SevenNet-0 (machine-learned potential) run on Cs2In2Br3Cl3 in Fmm2 finished: volume per atom = 37.6 A^3/atom
PBEsol run on WNiSi in Amm2, at 12 GPa finished: calculated bandgap energy = 0.00 eV
PBEsol run on rutile SnO2 in P4_2/mnm, #136 finished: crystallographic density Dx = 6.807 g cm⁻³, average distance from each atom to its closest neighbor = 2.070 Å, cell parameter a = 4.778 Å, unit-cell edge length c = 3.221 Å, mean Sn-site bond distance (CN = 6) = 2.073 Å [experiment: density 7 g/cm³ (cassiterite, synthetic), a = 4.738, c = 3.187 Å (tetragonal)]
LDA run on ordered Mg0.5Zn0.5PC in Pmm2, #25 finished: volume per atom = 16.1 A^3/atom